Calculated properties

| Compound | Space group | measured | Theory | ΔH_f [eV per atom] |
|---|---|---|---|---|
| NaN | Immm, no. 71 | - | r²SCAN | -0.09 |
| MgHfZr | Cmcm, no. 63 | - | r²SCAN | 0.10 |
| AgSbCl₆ | R3̄, no. 148 | - | r2SCAN+rVV10 | -0.87 |
| KH | Pm3̄m, no. 221 | KH (Fm-3m): formation enthalpy -13.6 kcal/mol (298 K) | HSE06+D3 | -0.28 |
| Ba₂PdThO₆ | Fm3̄m, no. 225 | - | HSE06 | -2.46 |
| TlHS | Pmc2₁, no. 26 | - | vdW-DF-cx | -0.23 |
| RbLiHfSe₃ | Cmcm, no. 63 | - | r2SCAN+rVV10 | -1.56 |
| BaIr₂C | P4/mmm, no. 123 | - | r²SCAN | -0.13 |
| Ba₇Ga₂(PO₄)₆ | R3, no. 146 | - | r²SCAN | -2.91 |
| LuGaSeS | R3m, no. 160 | - | r²SCAN | -1.41 |
| LiSr₂Ge₃ | Fmmm, no. 69 | - | r²SCAN | -0.65 |
| MgThN₂ | P6₃/mmc, no. 194 | - | r²SCAN | -1.27 |
| LiMgPt | F4̄3m, no. 216 | - | PBE | -0.42 |
| CsMn₄As₃ | P4/mmm, no. 123 | - | r2SCAN+rVV10 | -0.58 |
| RbCaTaO₄ | R3̄, no. 148 | - | r²SCAN | -2.96 |
| ScZrMoTc3 | R3m | - | r²SCAN | -0.28 |
| KGa₂AsSe₂ | P4̄m2, no. 115 | - | r2SCAN+rVV10 | -0.85 |
| Li8Ca3MgF16 | P4mm | - | r²SCAN | -3.56 |
| TlScTe₂ | P6₃/mmc, no. 194 | - | r2SCAN+rVV10 | -1.06 |
| InTeCl | Pmmn | - | optB86b-vdW | -0.61 |
| LuVOs | Imma, no. 74 | - | r²SCAN | -0.34 |
| Na₃LiGa₄Te₈ | P4̄, no. 81 | - | r2SCAN+rVV10 | -0.68 |
| CaGeN₂ | P2₁2₁2₁, no. 19 | - | LDA | -0.95 |
| Sr₃OI₄ | P1̄, no. 2 | - | r2SCAN+rVV10 | -2.22 |
| RbLaS₂ | R3̄m, no. 166 | - | r2SCAN+rVV10 | -2.19 |
| Ba₆In₄Pb | P4/mmm, no. 123 | - | r²SCAN | -0.54 |
| BaSn3S4 | R3m | - | r2SCAN+rVV10 | -1.02 |
| InSbO3 | R3m | - | r²SCAN | -1.55 |
| BaPt | P6₃/mmc, no. 194 | - | r²SCAN | -0.76 |
| Li₂PtNbO₂ | P6̄m2, no. 187 | - | PBEsol | -1.80 |
| ScV₂Ga₄ | I4/mmm, no. 139 | - | r²SCAN | -0.51 |
| WMo₂S₆ | Cm, no. 8 | - | r2SCAN+D4 | -0.97 |